optB88-vdW gives Mo₂ReS₈V (Imm2, no. 44) a mean electron effective mass of 0.74 electron masses.
hybrid DFT (HSE06) predicts that orthorhombic potassium aluminate ((001)-plane biaxial strain: -0.8%) has a mean electron effective mass of 0.43 electron masses.
DFT (PBEsol) gives MgZnO2 (C2/m) (at 4 GPa) a mean electron effective mass of 0.28 electron masses.
WC predicts that ordered Mg₀.₄Cd₀.₂Zn₀.₄Se (I4̄m2, no. 119) has a mean electron effective mass of 0.13 electron masses.
rVV10 predicts that C5H4N2O3Te2 (P-1) (remark: doubtful: the cell isn't fully relaxed) has a mean electron effective mass of 1.93 electron masses.
DFT (PBEsol) predicts that InCuTiCl6 (P312) (+1.5% biaxial strain in the (0001) plane, other dimensions held) (remark: doubtful: the gap is so narrow that the bands may be inverted) has a mean electron effective mass of 2.01 electron masses.
r²SCAN+rVV10 predicts that C₂H₆Zn (P2₁/c, no. 14) (2 GPa) has a mean electron effective mass of 1.39 electron masses.
r²SCAN+rVV10 gives PbS₂Sn (P1̄, no. 2) a mean electron effective mass of 0.23 electron masses.
revTPSS predicts that hexagonal zinc metatitanate (remark: doubtful) has a mean electron effective mass of 2.96 electron masses.
HLE17 predicts that PbAg2S2 (I41/amd) has a mean electron effective mass of 0.29 electron masses.
DFT (r2SCAN) gives ordered In₀.₂₅Sc₀.₇₅N (R3m, no. 160) ((0001)-plane biaxial strain: +2.4%) a mean electron effective mass of 0.30 electron masses.
hybrid DFT (HSE06) gives K2NiF4-type Ca2SiO4 (I4/mmm) a mean electron effective mass of 0.60 electron masses.
DFT (PBEsol) gives potassium ferrate(V) (I4/mmm, no. 139) (remark: doubtful) a mean electron effective mass of 2.74 electron masses.
DFT (LDA) predicts that ordered GaTe₀.₂₅Se₀.₇₅ (P6₃mc, no. 186) (uniaxial strain ε = +1.5% along [11̄00]) (remark: doubtful: the gap is so narrow that the bands may be inverted) has a mean electron effective mass of 0.06 electron masses.
DFT (r2SCAN) predicts that chlorine (Cmce, no. 64) has a mean electron effective mass of 3.52 electron masses.
rVV10 gives carbon dioxide phase III (6 GPa) a mean electron effective mass of 1.20 electron masses.
DFT (LDA) gives Al₅InSb₆ (Pm, no. 6) ((001)-plane biaxial strain: +1%) (remark: doubtful: the result may have an error that comes from the set-up or the analysis) a mean electron effective mass of 0.15 electron masses.
TPSS predicts that ordered KO₄I₀.₅Br₀.₅ (I4̄m2, no. 119) has a mean electron effective mass of 0.77 electron masses.
DFT (PBEsol) gives V2MoO8 (Cmm2) (+2% biaxial strain in the (010) plane) a mean electron effective mass of 0.85 electron masses.
vdW-DF3-opt2 predicts that As₂CdCs₄ (R3̄m, no. 166) has a mean electron effective mass of 0.26 electron masses.
hybrid DFT (HSE06) predicts that RbKPb2Sb2 (P3m1) has a mean electron effective mass of 0.34 electron masses.
DFT (PBEsol) gives B₃Ba₂N₆NaSr₂ (Fmmm, no. 69) a mean electron effective mass of 0.38 electron masses.
DFT (r2SCAN) predicts that Ca₃HfMn₂O₉ (P3̄m1, no. 164) (cell parameters taken from Sr₃HfMn₂O₉) (remark: doubtful) has a mean electron effective mass of 0.63 electron masses.
rSCAN predicts that ordered Mg₀.₅Hg₀.₅S (P3m1, no. 156) has a mean electron effective mass of 0.16 electron masses.
DFT (r2SCAN) predicts that β-Zn2V2O7 (C2/m) (+5.4% shear strain between [010] and [100]) (remark: doubtful: the cells may differ in a second way, such as a distortion that only some of them made, so their differences needn't come from the stated change) has a mean electron effective mass of 1.48 electron masses.
LAK predicts that Be8CoIrAl2 (P-4m2) (+1% uniaxial strain along [100]) (remark: doubtful) has a mean electron effective mass of 0.38 electron masses.
OFR2 gives C₁₀H₁₄MgN₄O₈ (P1̄, no. 2) (3 GPa) (remark: doubtful) a mean electron effective mass of 2.03 electron masses.
DFT (LDA) predicts that barium orthosilicate (P2₁/m, no. 11) ((100)-plane biaxial strain: -2.4%) has a mean electron effective mass of 0.45 electron masses.
DFT (PBEsol) gives Ag₂MgSe₄Zr (I4̄, no. 82) ((001)-plane biaxial strain: +2.4%) a mean electron effective mass of 0.69 electron masses.
DFT (PBEsol) predicts that InAl3SbAs3 (P3m1) has a mean electron effective mass of 0.08 electron masses.
PBEsol+D3(BJ) gives HgNa₄P₂ (R3̄m, no. 166) (uniaxial strain ε = +0.75% along [0001]) a mean electron effective mass of 0.22 electron masses.
rVV10 predicts that C₁₃H₁₀N₄O₅ (C2, no. 5) (remark: doubtful) has a mean electron effective mass of 3.79 electron masses.